Calculated properties

Within r²SCAN+rVV10, the etch step (*Si)3SiBr + HBr(g) → (*Si)2SiBr2 + *SiH (HBr breaking the Si-Si back bond) on Si(111), with one H on each top Si atom (1.15 nm² cell) is found to have a zero-point energy correction to the adsorption energy prior to reaction of 0.03 eV.
the isolated neutral Cl–Ti diatomic system (lowest-energy electronic solution found, vs. two non-interacting atoms) was studied in scalar-relativistic PBE0 (remark: not checked against measurements), where its interaction energy at a separation of 0.2 Å equals 7286.3 eV, its interaction energy at a separation of 0.25 Å equals 4688.0 eV, its interaction energy at a separation of 0.3 Å equals 3107.9 eV, its interaction energy at a separation of 0.35 Å equals 2120.3 eV, its interaction energy at a separation of 0.4 Å equals 1501.9 eV and its interaction energy at a separation of 0.45 Å equals 1098.6 eV.
thermal atomic layer deposition of IrSi on the silicon-terminated IrSi(011) surface (lattice parameters b < a < c) from IrCl3 followed by SiCl4 and then H2 (doses: 10 Pa for 2 s then 100 Pa for 10 s then 100 Pa for 10 s, with 5 s purges) was studied in a mean-field microkinetic model on rev-vdW-DF2 (worse than guessing on published processes) (remark: this model missed its lab check; growth from the precursor alone may be false; some by-products' volatility is assumed; saturation is unsure, as dense layers rebuild the surface; unlimited, CVD-like growth from an endless supply of gas, off the film's composition; growth may be false, as a reactant would probably just condense), where its net GPC (Ir, 200 °C) equals 4.3 atoms/nm², its net GPC (Si, 200 °C) equals 0.00 atoms/nm², its net GPC (Ir, 300 °C) equals 160 atoms/nm², its net GPC (Si, 300 °C) equals 0.00 atoms/nm², its net GPC (Ir, 400 °C) equals 4200 atoms/nm² and its net GPC (Si, 400 °C) equals 0.00 atoms/nm².
Palladium atoms randomly occupying aluminum lattice sites in PdAl (space group P213) (12% of Al sites, equivalent to 6.2 per 100 total lattice sites, no thermal vibrations, isotropic average) was studied in r²SCAN + Kubo-Greenwood on PBEsol geometries (remark: not checked against measurements), where its ρ0 equals 54.3 μΩ·cm and its residual resistivity per unit defect concentration equals 8.7 μΩ cm per % of sites.
Within LAK ΔSCF on r²SCAN geometries, a Ga atom (with a share of the trapped electrons; neighbours O at 1.86, 1.86 and 1.92 Å; nearest metal In at 2.61 Å; 2.62 Å from the defect) at an O vacancy holding one H (charge -1; as H on metal; the missing O was bonded to 3 In and 1 Ga; nearest metals In at 2.2 Å, In at 2.2 Å, Ga at 2.6 Å, In at 2.9 Å and In at 3.0 Å) in amorphous mixed oxide of indium, gallium and zinc in the atomic proportions 4:1:1 (remark: not checked against measurements; a learned potential made the glass; metals trap two of the electrons, and in HSE06 such forms are almost never as stable as charge +1; includes a lasting rearrangement of the glass; without the cell's charged background, about 0.2 eV higher per unit of positive charge) is found to have a gallium 2p core-level binding energy minus its mean value in the film without defects of -0.30 eV.
Within PBEsol, C at an interstitial site in the Σ9(114)[1-10] symmetric tilt grain boundary of bcc W (1 C/(0.21 nm² GB), tension ⊥ GB, T = 0 K, fixed lateral cell, 34-site bicrystal, min. width 4.5 Å, GB–GB distance 13 Å, ε vs. clean bicrystal length, tension > 0) is found to have a normal stress under 16.5% tensile strain of 42.8 GPa.
Within r²SCAN with semicore states, an In atom (bonded to 5 O at 2.10 to 2.25 Å) in amorphous In-Zn oxide (In:Zn = 2:1) (defect-free, quenched sample 1) (remark: such values missed their lab check, which had only other elements; a learned potential made the glass; the sign means little, as η is near 1) is found to have a ¹¹⁵In quadrupolar coupling constant C_Q of 205 MHz.
Within r²SCAN+rVV10, the removal of one surface atom as GaCl3(g) on GaN(0001) having three Ga–OH and one Ga–H2O per four top-layer Ga atoms, with 5.7 Ga–OH per nm² then converted to Ga–Cl (A = 1.05 nm² per surface cell) (remark: not checked against measurements; a rebuilt layer, which a real surface needn't reach; an upper bound; the polar slab has an unscreened field; the starting surface has a lower form) is found to have an E_rem, lowest value among the sites found, any ligands sourced from the surface of 4.79 eV.
Within ωB97M-V//ωB97X-D3(BJ), gaseous Zr(NEtMe)2 (name: bis(ethylmethylamido)zirconium) (remark: not checked against measurements; a ground state's spin is unsure; spin-contaminated) is found to have a vertical ionization energy of 5.54 eV, an adiabatic ionization energy (AIE) including structural rearrangement of the cation of 5.06 eV, an EA_v of 0.20 eV and an adiabatic EA of 0.36 eV.
the reaction TaCl5(g) + 9 SiH2I2(g) → TaSi2(s) + 9/2 SiI4(g) + 5/2 SiCl2(g) + 9 H2(g) was studied in ωB97M-V with measured sublimation enthalpies and rev-vdW-DF2's formation energy of the solid (remark: this method missed its lab check), where its change in enthalpy on reaction, ΔH, at 298 K equals 1.41 eV.
Vacancy-trapped boron in Ir (space group Fm-3m) (B in 5-fold Ir coordination) was studied in RPBE on rescaled r²SCAN geometries (remark: not checked against measurements), where its Eb of interstitial B to the vacancy (no ZPE, Eb > 0 for attraction) equals 0.93 eV and its trapping energy of interstitial boron at the vacancy (positive if trapping is favourable, including r2SCAN zero-point energy) equals 0.96 eV.
Within r²SCAN+rVV10, rock salt AlN with Ca on 12.5% of the cation sites and Zr on 12.5% of the cation sites (stress-free, one quasi-random Al36Ca6Zr6N48 cell) (remark: this method missed its lab check) is found to have an E − Ewz of 253.2 meV per formula unit.
the gas-phase ion-pair formation e⁻ + BH(OEt) → B(OEt)⁺ + H⁻ + e⁻ was studied in B2GP-PLYP-D3(BJ)//ωB97X-D3(BJ) (remark: not checked against measurements), where its minimum energy thermochemically required for the reaction at 0 K equals 10.49 eV.
Sn on Al's site next to a vacancy of Al in wurtzite AlN (space group P63mc) (in the lowest form on its migration path) was studied in r2SCAN (remark: a rival form or path lies close; not checked against measurements), where its lowest of the three principal elastic dipole components, charge -2, Fermi level pinned to the VBM (positive = lattice dilation) equals -1.0 eV, its elastic dipole tensor, middle principal component, q = -2, EF at VBM, positive if the defect expands the lattice equals 25.9 eV and its largest principal elastic dipole component, q = -2, Fermi level referenced to and set at the VBM (positive sign for lattice dilation) equals 25.9 eV.
Within HSE06-D3//r²SCAN+rVV10, HF adsorbed on hydroxylated monoclinic HfO2(001), with 7.6 bridging OH per nm² (coverage 0.95 per nm², intact) (remark: not checked against measurements; at best metastable, as a reacted form is lower in r2SCAN+rVV10) is found to have an energy of adsorption, negative when adsorption is favorable of -0.64 eV.
Within LAK on r²SCAN geometries, an O atom (bonded to 2 In and 1 Zn; 2.90 Å from the defect) at an O vacancy holding two H (charge 0; as two H on metals; the missing O was bonded to 2 Ga and 1 Zn; nearest metals Ga at 1.9 Å, Zn at 1.9 Å, Ga at 2.2 Å, Ga at 2.8 Å and In at 3.6 Å) in amorphous mixed oxide of indium, gallium and zinc in the atomic proportions 2:1:1 (remark: such values missed their lab check; a learned potential made the glass; includes a lasting rearrangement of the glass) is found to have an oxygen-17 quadrupolar coupling C_Q of 5.21 MHz.
Within ωB97M(2) with measured sublimation enthalpies, the reaction Mo(PhMe)2(g) + 22 (CH3)2NNH2(g) → Mo(s) + 22 HN(CH3)2(g) + 14 HCN(g) + 8 NH3(g) (remark: the same calculation in ωB97M-V missed its lab check) is found to have a change in enthalpy on reaction, ΔH, at 298 K of -9.06 eV.
H_i defect in amorphous In-Zn oxide, cation ratio In:Zn = 5:1 (averaged over sites) was studied in r²SCAN + transition-state theory (remark: a learned potential made the glass; not checked against measurements), where its log₁₀ Γ (Γ in s⁻¹), minimum-barrier O-to-O proton hop, charge +1, T = 100 °C equals 5.4, its log₁₀ Γ (Γ in s⁻¹), minimum-barrier O-to-O proton hop, charge +1, T = 250 °C equals 7.5 and its log₁₀ Γ (Γ in s⁻¹), minimum-barrier O-to-O proton hop, charge +1, T = 400 °C equals 8.7.
the polar dissociation of an isolated GaF(OH)2 molecule to GaF(OH)⁺ and OH⁻ by electron impact was studied in B2GP-PLYP-D3(BJ)//ωB97X-D3(BJ) (remark: not checked against measurements), where its minimum energy thermochemically required for the reaction at 0 K equals 11.02 eV.
Within harmonic transition-state theory on optB88-vdW//rev-vdW-DF2, the surface reaction OH(ads) → H(ads) + O(ads) on Al/Rh-terminated RhAl(110) (remark: the same calculation in rev-vdW-DF2 missed its lab check on barriers) is found to have a log₁₀ of the forward rate constant kf (s⁻¹) at 200 °C of 5.4, a log₁₀ of the forward rate constant kf (s⁻¹) at 300 °C of 6.7, a log₁₀ of the forward rate constant kf (s⁻¹) at 400 °C of 7.6 and a log10 kb (s⁻¹ per site, unit coverages) at 300 °C of 2.5.
Within r²SCAN+rVV10, CF2 adsorbate on dimerized Si0.5Ge0.5(100), 2×1 reconstruction, every dimer atom carrying exactly one Cl (coverage 0.82 per nm², reacted: its C on 1 Ge and 1 Si, inserted into a surface bond, and in the surface 1 Ge-Si bond opened) (remark: not checked against measurements; one random arrangement of the alloy; other products may be lower) is found to have an energy change on reactive adsorption of the gas-phase molecule (negative if exothermic) of -2.18 eV.
the aqueous cleavage of the Sn-O bond of Sn(OH)3-OGa(OH)2(H2O) (a cluster model of an oxide of In, Ga, Zn or Sn, such as IGZO or ITO) by H2O2 (keeping its O-O bond) (3 further explicit waters, etchant at 1 mol/L, a path on which the metal first binds the new group) was studied in ωB97M-V/SMD//B3LYP-D4 (remark: this method missed its lab check; includes the metal's uptake of water; the metal may hold too few waters; forms with a further bridge, which can be much lower, were left out), where its electronic energy of the third intermediate relative to the separated reactants (with the bond whole and a new group other than water on the metal) equals -88.9 kJ/mol, its electronic energy of the fourth saddle point (Sn–O dissociation step) relative to the separated-reactant asymptote equals -82.9 kJ/mol and its electronic energy change from the isolated reactants to the product complex equals -94.0 kJ/mol.
Within rev-vdW-DF2//r²SCAN+rVV10, the reaction Zr(CO)2* + 4 F* → Zr vacancy + ZrF4(CO)2(g) at a top Zr atom (originally bonded to 6 F) on β-phase ZrF4(-111) (A = 1.80 nm² per surface cell) (remark: not checked against measurements; a state may be metastable) is found to have an energy required for desorption of the etch product of 1.72 eV.
Within LAK on r²SCAN geometries, an O atom (bonded to 3 In and 1 Ga; 3.84 Å from the defect) at interstitial H (charge -1; as a hydroxyl; nearest metals Zn at 2.2 Å, In at 2.4 Å, In at 2.6 Å, In at 2.7 Å and Ga at 3.0 Å) in amorphous mixed oxide of indium, gallium and zinc in the atomic proportions 3:1:2 (remark: such values missed their lab check; a learned potential made the glass; metals trap two of the electrons, and in HSE06 such forms are almost never as stable as charge +1) is found to have an oxygen-17 quadrupolar coupling C_Q of -4.00 MHz.